First-principles data

crystal & symmetry & system & theory & remark & net spin moment [μB per atom] \\
\hline
As2Cl2SnV & P2/m, monoclinic & at 2 GPa & rVV10 & - & 0.14 \\
MgNiO2 & R-3m, rhombohedral & -2.4% biaxial strain in the (0001) plane & GGA-PBEsol & - & 0.00 \\
NbO8Ru2Ti & Cmmm, orthorhombic & - & r2SCAN meta-GGA & - & 0.25 \\
Mn2SeTe & P-6m2, hexagonal & +1.2% biaxial strain in the (0001) plane & GGA-PBEsol & - & 0.00 \\
O4TiV & Cmmm, orthorhombic & +0.8% biaxial strain in the (100) plane & PBE+U & - & 0.17 \\
FeO6Pb2Ta & P4/mmm, tetragonal & +0.8% biaxial strain in the (001) plane & GGA-PBEsol & not the ground state & 0.36 \\
Br2Cu & P-3m1, trigonal & - & GGA-PBE & doubtful: a missing or small moment may come from starting with too little spin, or none & 0.00 \\
NaO2Tm & I41/amd, tetragonal & +3% biaxial strain in the (001) plane & r2SCAN meta-GGA & - & 0.50 \\